DFT results

When Zn on B's site in h-BN in P63/mmc is calculated with DD-RSH-CAM (remark: this charge state isn't settled), the shortest Zn–N bond length, q = +1 is 1.94 Å, the off-center displacement of Zn (charge state +1) is 1.24 Å, the shortest Zn–N bond length, q = 0 is 1.86 Å, the off-center displacement of Zn (charge state 0) is 1.13 Å, the shortest Zn–N bond length, q = -1 is 1.84 Å and the off-center displacement of Zn (charge state -1) is 1.03 Å.